interstitial O near the interface of amorphous Al2O3 on monolayer MoS2, 2.1 Å into the amorphous Al2O3 from interface 1, bonded to 1 Al + 1 O at charge +2, bonded to 2 Al + 1 H at charge -2
functional: HSE06+D3(BJ)
remark: one site in one model; includes a wider rearrangement of the stack; not converged with the cell's size; an unsure charge correction; its depth differs with its charge; this method missed its lab check
effective U for charge state +1: -1.33 eV

interstitial O in non-crystalline InGaZnO$_{4}$, at a site where it rests at charge 0 as a peroxide ion, with O bonded to Ga at 1.86 Å, and O bonded to Zn at 2.01 Å, In at 2.15 Å
functional: DD-PBE0
remark: a learned potential made the glass; not checked against measurements, and a related check on crystals missed; a single hole may be bound too weakly; one site in one model; includes a lasting rearrangement of the glass; a lower form of another sort isn't counted
correlation energy U including structural relaxation: -1.25 eV

oxygen vacancy (V_O) in the vicinity of the Al$_{2}$O$_{3}$/Si(001) interface, lower Si(001) face, interface 2 with a-Al$_{2}$O$_{3}$, site 6.7 Å into the Al$_{2}$O$_{3}$, bonded to 3 Al
functional: r2SCAN
remark: one site in one model; a lower structure may be missing; the same calculation in HSE06 missed its lab check
effective U for charge state +1: 0.30 eV

O vacancy near the interface of amorphous Al$_{2}$O$_{3}$ on monolayer WSe$_{2}$, at a depth of 4.1 Å in amorphous Al$_{2}$O$_{3}$ from interface 1, 4-fold coordinated by Al
functional: TASK
remark: one site in one model; includes a wider rearrangement of the stack; not converged with the cell's size; an unsure charge correction; a lower structure may be missing; the same calculation in HSE06 missed its lab check
effective U for charge state +1: -1.24 eV

H_i near the HfO$_{2}$/SiO$_{2}$/Si$_{0.75}$Ge$_{0.25}$(001) interface (Si$_{0.75}$Ge$_{0.25}$ strained to Si), 1.4 Å from the upper (001) face of Si$_{0.75}$Ge$_{0.25}$, interface 1, into amorphous SiO$_{2}$, bonded to 2 Si (charge +1) or 1 Si (charge -1)
functional: HISS
remark: one site in one model; its rebonding leaves an atom further out short of a bond; its depth differs with its charge; the same calculation in HSE06 missed its lab check
effective U for charge state 0: 0.45 eV

Ga on As's site near the interface of Al2O3 on In0.5Ga0.5As(110), 9.1 Å into the In0.5Ga0.5As from interface 2, the lower (110) face of In0.5Ga0.5As against Al2O3, at a site bonded to 2 Ga + 2 In
functional: HISS
remark: one site in one model; the same calculation in HSE06 missed its lab check
effective U for charge state +1: 0.22 eV
effective U for charge state 0: 0.47 eV
effective U for charge state -1: 0.26 eV

a Si vacancy near the interface of SiO2 on Si0.5Ge0.5(001) strained to Si, 4.9 Å into the Si0.5Ge0.5 from interface 1, at a site bonded to 2 Ge + 2 Si
functional: HISS
remark: one site in one model; a nearby site is lower; a lower state of another sort isn't counted; a broken-symmetry spin state; the same calculation in HSE06 missed its lab check
effective U for charge state 0: 0.67 eV
effective U for charge state -1: 0.40 eV

O vacancy near the interface of amorphous SiO$_{2}$ on monolayer MoS$_{2}$, at a depth of 6.1 Å in amorphous SiO$_{2}$ from interface 1, 2-fold coordinated by Si
functional: HSE06+D3(BJ)
remark: one site in one model; this method missed its lab check
effective U for charge state +1: -0.55 eV

N on O's site in amorphous Ga-Zn oxide (Ga:Zn = 2:1), at an O site originally bonded to Ga at 1.80 Å, Ga at 1.84 Å, Zn at 2.13 Å
functional: DD-PBE0
remark: a learned potential made the glass; not checked against measurements, and a related check on crystals missed; a single hole may be bound too weakly; one site in one model; includes a lasting rearrangement of the glass
correlation energy U including structural relaxation: 0.14 eV

molecular O$_{2}$ trapped interstitially in an amorphous In/Ga/Zn oxide, In:Ga:Zn = 1:1:2, at a site beside a void where it rests at charge 0 as a triplet O2 molecule, with O bonded to Zn at 2.38 Å, Zn at 2.41 Å, and O bonded to no metal
functional: HISS
remark: a learned potential made the glass; not checked against measurements, and a related check on crystals missed; one site in one model
correlation energy U including structural relaxation: 0.00 eV

oxygen vacancy (V_O) in the vicinity of the SiO$_{2}$/Ge(001) interface, at a depth of 0.7 Å in amorphous SiO$_{2}$ from interface 2, with 1 Ge and 1 Si nearest neighbors
functional: HISS
remark: one site in one model; the same calculation in HSE06 missed its lab check
effective U for charge state +1: -1.30 eV

germanium vacancy close to the Ge(001)/HfO$_{2}$ interface, 4-fold Ge-coordinated site in Ge, 3.2 Å away from interface 1, where the upper Ge(001) face meets HfO$_{2}$
functional: HSE06
remark: one site in one model; includes a wider rearrangement of the stack; not converged with the cell's size; an unsure charge correction; this method missed its lab check
effective U for charge state 0: -0.60 eV

interstitial O near the interface of a-SiO$_{2}$ on a-InGaZnO$_{4}$ (interface model 2), site in a-SiO$_{2}$ at 0.4 Å from interface no. 2, bound to 2 O in the +2 state and to 1 Si plus 2 Zn in the -2 state
functional: HISS
remark: one site in one model; the same calculation in HSE06 missed its lab check
effective U for charge state +1: -0.01 eV

hydrogen interstitial close to the amorphous La$_{2}$O$_{3}$/amorphous HfO$_{2}$ interface, site in a-La$_{2}$O$_{3}$ at 0.1 Å from interface no. 1, bound to 1 O in the +1 state and to 1 Hf plus 2 La in the -1 state
functional: HSE06
remark: one site in one model; the H stays a proton, with its electrons on the stack's own atoms; this method missed its lab check
effective U for charge state 0: -2.18 eV

near-interface interstitial O atom in the HfO$_{2}$-on-GaN(0001) stack, 5.4 Å into the GaN from interface 2, the N face, (000-1), of GaN against HfO2, bonded to 4 Ga at charge +2, bonded to 2 Ga + 1 N at charge 0
functional: TASK
remark: one site in one model; includes a wider rearrangement of the stack; the defect moves or rebonds away from this site; the same calculation in HSE06 missed its lab check
effective U for charge state +1: -0.33 eV

O vacancy near the interface of nitrided SiO2 on 4H-SiC(11-20), at a depth of 5.3 Å in amorphous SiO$_{2}$ from interface 1, 2-fold coordinated by Si
functional: HSE06
remark: one site in one model; this method missed its lab check
effective U for charge state +1: -1.01 eV

oxygen interstitial close to the amorphous Al$_{2}$O$_{3}$/amorphous InGaZnO$_{4}$ interface, 1.5 Å into the amorphous InGaZnO4 from interface 2, bonded to 1 In + 2 O at charge +2, bonded to 1 Al + 1 Ga + 1 In + 1 Zn at charge -2
functional: HISS
remark: one site in one model; includes a wider rearrangement of the stack; not converged with the cell's size; its depth differs with its charge; the same calculation in HSE06 missed its lab check
effective U for charge state -1: -1.14 eV

near-interface interstitial O atom in the Al$_{2}$SiO$_{5}$-on-GaN(0001) stack, 1.3 Å on the Al$_{2}$SiO$_{5}$ side of interface 2 (N-face GaN(000$\bar{1}$)/a-Al$_{2}$SiO$_{5}$), bonded to 2 Al + 1 Si at charge +2 and to 3 Al at charge -2
functional: TASK
remark: one site in one model; the defect moves or rebonds away from this site; its depth differs with its charge; the same calculation in HSE06 missed its lab check
effective U for charge state 0: 2.36 eV

near-interface Ge dangling bond with three Ge back-bonds at GeO$_{2}$/Ge(110), at a depth of 0.9 Å in the Ge from interface 1
functional: HSE06
remark: one site in one model; this method failed its lab check on Si and SiC
effective U for charge state 0: 0.34 eV

single aluminum vacancy near the interface of fully strained Al$_{0.5}$Ga$_{0.5}$N on (0001)-oriented GaN, Ga-polar (0001) GaN/Al$_{0.5}$Ga$_{0.5}$N interface 1, 1.6 Å into the Al$_{0.5}$Ga$_{0.5}$N, site with 4 N bonds
functional: r2SCAN
remark: one site in one model; a broken-symmetry spin state; the same calculation in HSE06 missed its lab check
effective U for charge state 0: 0.89 eV

a Ge vacancy near the interface of SiO2 on Si0.75Ge0.25(110) strained to Si, 6.8 Å into the Si0.75Ge0.25 from interface 1, at a site bonded to 1 Ge + 3 Si
functional: HSE06
remark: one site in one model; a nearby site is lower; a lower state of another sort isn't counted; this method missed its lab check
effective U for charge state -1: 0.03 eV

interstitial O near the interface of amorphous HfO2 on amorphous InGa3Zn2O8, 0.7 Å into the amorphous HfO2 from interface 1, bonded to 1 O at charge +2, bonded to 2 Hf + 2 Zn at charge -2
functional: TASK
remark: one site in one model; includes a wider rearrangement of the stack; not converged with the cell's size; its depth differs with its charge; the same calculation in HSE06 missed its lab check
effective U for charge state +1: 0.10 eV
effective U for charge state 0: 0.49 eV

vacant O site near the boundary between HfO$_{2}$ and GaAs(110), 4.2 Å into amorphous HfO$_{2}$ from interface 1, the upper GaAs(110) face against HfO$_{2}$, site bonded to 4 Hf
functional: r2SCAN
remark: one site in one model; includes a wider rearrangement of the stack; not converged with the cell's size; the same calculation in HSE06 missed its lab check
effective U for charge state 0: 1.10 eV

near-interface interstitial H atom in the Si$_{3}$N$_{4}$-on-GaN(1$\bar{1}$00) stack, 2.2 Å deep on the GaN side of interface 2, q = +1 bonds to 1 N, q = -1 bonds to 3 Ga
functional: TASK
remark: one site in one model; its rebonding leaves an atom further out short of a bond; the defect moves or rebonds away from this site; the H stays a proton, with its electrons on the stack's own atoms; the same calculation in HSE06 missed its lab check
effective U for charge state 0: -0.75 eV